First-principles data

low-density amorphous InGaZnO<sub>4</sub> (4.75 g/cm³) containing one interstitial O<sub>2</sub> molecule, at a site beside a void where it rests at charge 0 as a triplet O2 molecule, with O bonded to no metal, and O bonded to Zn at 2.45 Å by HISS (remark: a learned potential made the glass; not checked against measurements, and a related check on crystals missed; one site in one model; includes a lasting rearrangement of the glass) -> (0/-2) level's depth below the conduction band minimum 0.66 eV, (0/-1) level's depth below the conduction band minimum 1.04 eV, (-1/-2) level's depth below the conduction band minimum 0.28 eV
an O vacancy in amorphous In-Ga-Zn oxide (In:Ga:Zn = 2:1:2), mean over samples by DD-PBE0 (remark: a learned potential made the glass; not checked against measurements) -> E<sub>CBM</sub> − ε(+2/0), each charge state in its own ground-state site 0.07 eV